{"compound": "OH-terminated amorphous SiO2 (4.1 OH nm⁻²)", "system": "Si atom (in C6H14NSi; bonded to N and 2 C, and to O of the surface) of the adsorbed product of the step O-H* + SiMe3(NC4H8) → O-SiMe2(NC4H8)* + CH4, θ = 0.69 nm⁻²", "method": "HSE06 ΔSCF on r2SCAN+rVV10 geometries", "remark": "its lab check passed, but had no case like this; one small patch, and a learned potential made the glass; the surface is metastable, as it has a lower form; the product may have lower forms", "Si 2p3/2 XPS binding energy referred to the vacuum level of the surface before adsorption and calibrated to a single measured peak [eV]": 107.06, "Si 2p3/2 BE shift from the substrate signal [eV]": -1.85}
{"compound": "Ga-doped Si3Ge (P-4m2, 2.08% of Ge sites substituted, 2.5×10²⁰ cm⁻³)", "system": "atomically ordered alloy, regular array of charge-neutral dopants, local symmetry -42m, undoped lattice constants from r2SCAN", "method": "r2SCAN", "remark": "not checked against measurements", "mean bond distance between the gallium atom and its first neighbours [Å]": 2.382, "displacement of the Ga atom from its ideal lattice site [Å]": 0.00, "mean nearest-neighbour distance at the substitution site in the pristine host [Å]": 2.396}
{"compound": "the gas-phase dissociation NEtMe → CH3NCHCH3 + H", "system": "parent molecule: ethylmethylaminyl radical", "method": "CCSD(T)//ωB97X-D3(BJ)", "remark": "not checked against measurements", "energy required to break the bond at T = 0 K [eV]": 1.22}
{"compound": "fluorinated α-Al2O3(0001), with 15.3 F per nm²", "system": "ligand transfer F* + SiCl2(CH3)2 → Cl* + SiFCl(CH3)2, which hands Cl to a top Al atom (originally bonded to 3 O and 3 F), 1.37 nm² cell", "method": "r2SCAN+rVV10", "remark": "this method missed its lab check on barriers; a surface atom is also pulled from its site", "forward activation barrier starting from the adsorbed reactant [eV]": 2.92, "ETS relative to the separated reactants [eV]": 2.60, "barrier for the reverse step, starting from the adsorbed products [eV]": 1.11}
{"compound": "reaction Ru(acac)3(g) + 3/2 CH3CH2OH(g) → Ru(s) + 3/2 CH3CHO(g) + 6 C2H4(g) + 3 CO2(g)", "system": "acac: acetylacetonate", "method": "ωB97M(2) with measured sublimation enthalpies", "remark": "the same calculation in ωB97M-V missed its lab check", "reaction enthalpy ΔH at T = 298 K [eV]": 3.45}
{"compound": "[CdCl3(H2O)3]⁻ anion in water", "system": "octahedral, S = 0", "method": "ωB97M-V/SMD//B3LYP-D4 with 12 explicit outer waters", "total IAO charge on the outer water molecules [e]": -0.14}
{"compound": "4H-SiC", "space_group": "P63mc", "system": "F on C's site next to a vacancy of Si, 4H polytype, charge +1, spin 1, on the hexagonal site of Si and the quasi-cubic site of C, about Cs symmetry, nucleus: Si with 4 C at 1.83 to 1.90 Å, 1.83 Å from the atom with the most spin, mean of 2 alike, the lower in isotropic coupling's size of 2 such", "method": "DD-PBE0 on HSE06 geometries", "remark": "the isotropic part lacks core polarization", "isotropic hyperfine constant a(²⁹Si) [MHz]": 9.20, "²⁹Si anisotropic hyperfine parameter b (with A∥ = a + 2b) [MHz]": -0.60}
{"compound": "gaseous OsMe2", "system": "name: dimethylosmium", "method": "ωB97M-V//ωB97X-D3(BJ)", "remark": "the singlet is spin-contaminated, so the true gap is probably about twice this", "singlet energy relative to the triplet (without ZPE) [eV]": 0.39}
{"compound": "gas-phase reaction InI3 + H2O → InI2(OH) + HI", "method": "ωB97M-V", "imaginary frequency of the transition state (absolute value) [cm^-1]": 107, "length of the O-H bond being cleaved at the first-order saddle point [Å]": 1.932, "length of the In-I bond being cleaved at the first-order saddle point [Å]": 3.137, "forming I-H bond length in the transition state [Å]": 1.642, "forming In-O bond length in the transition state [Å]": 2.016}
{"compound": "monoclinic InGaZnO4", "space_group": "P2/m, #10", "system": "vanadium substituting for Ga, no cation disorder, net spin moment per supercell 0 μB in charge state +2 and 1 μB in charge state +1", "method": "HSE06", "remark": "such barriers missed their lab check, and real ones can be far lower", "electron capture barrier Eb (classical, CCD, initial charge state q = +2) [eV]": 0.01, "Marcus barrier for electron capture in charge state +2 [eV]": 0.02, "classical barrier for hole capture at charge state +1 (configuration-coordinate diagram) [eV]": 0.05, "hole capture barrier from Marcus theory (initial charge state +1) [eV]": 0.03}
{"compound": "aqueous species Bi(NH3)2(OH)(H2O)3²⁺", "system": "roughly octahedral, singlet", "method": "ωB97M-V/SMD//B3LYP-D4 with 12 explicit outer waters", "total IAO charge on the outer water molecules [e]": 0.19}
{"compound": "gaseous [In(OSiMe3)3]2", "method": "PBE0-D3(BJ)", "min. d(In-O) (central atom–ligand) [Å]": 1.970, "longest In–O distance from central atom to ligand [Å]": 2.113, "central In atomic charge from intrinsic atomic orbitals [e]": 1.32, "q_Bader(In), central atom [e]": 1.95, "M···M distance (M = central atom) [Å]": 3.228}
{"compound": "Zr(NMe2)4 adsorbed on bare W(110)", "system": "not dissociated, surface concentration 0.88E14 cm-2", "method": "rev-vdW-DF2", "remark": "at best metastable, as a reacted form is lower in r2SCAN+rVV10", "shortest bond length between an N atom of the adsorbate and an W atom of the surface [Å]": 2.28}
{"compound": "the gas-phase reaction B(NEt2)3 + NH3 → B(NH2)(NEt2)2 + HNEt2", "method": "transition-state theory on ωB97M-V//PBE0-D3(BJ)", "remark": "not checked against measurements; the barrier from the reactants' complex may be much higher", "log10 of the pseudo-first-order rate coefficient (s⁻¹) at 200 °C under 100 Pa of the co-reactant": -11.4, "log10 of the pseudo-first-order rate coefficient (s⁻¹) at 300 °C under 100 Pa of the co-reactant": -9.0, "log10 of the pseudo-first-order rate coefficient (s⁻¹) at 400 °C under 100 Pa of the co-reactant": -7.2}
{"compound": "breakup of surface-bound CH3NC into an adsorbed CH2NC fragment and one hydrogen adatom on the scandium/silicon-terminated (010) face of ScSi (c the shortest axis, b the longest)", "method": "harmonic transition-state theory on rev-vdW-DF2", "remark": "this method missed its lab check on barriers", "log10 k_fwd (s⁻¹) at 200 °C": 3.4, "log10 k_fwd (s⁻¹) at 300 °C": 5.0, "log10 k_fwd (s⁻¹) at 400 °C": 6.2, "common logarithm of the rate constant of the back reaction in s⁻¹ per site, at 300 °C and unit coverages": 7.1}
{"compound": "the aqueous cleavage of the Si-Si bond of Si(OH)3-SiH3 (a cluster model of silicon) by water (helped by F⁻)", "system": "3 further explicit waters, etchant at 1 mol/L, associative path", "method": "PBE0-D3(BJ)/SMD//B3LYP-D4", "remark": "this method missed its lab check", "Gibbs energy ΔG of the post-reactive complex relative to the reactants at infinite separation (25 °C) [kJ mol⁻¹]": -90.8}